Simulation summary

Na5Tl2Cl7 (space group Cmmm); r²SCAN; electronic permittivity by r2SCAN: 3.18
LaHBr2 (space group P63/mmc); r²SCAN; electronic permittivity by r2SCAN: 4.07
NaZn(CO3)(OH) (space group Pc); r²SCAN; electronic permittivity by r2SCAN: 2.60
IrCsS2 (space group P63/mmc); r²SCAN; electronic permittivity by r2SCAN: 8.21
RaNaSF (space group P4/nmm); r²SCAN; electronic permittivity by r2SCAN: 3.45
calcium nitride (space group P-3m1); r²SCAN; electronic permittivity by r2SCAN: 5.58
Ac4TlK3Se8 (space group C2/m); r²SCAN; electronic permittivity by r2SCAN: 5.05
YAsOSe2 (space group P2/c); r²SCAN; electronic permittivity by r2SCAN: 8.05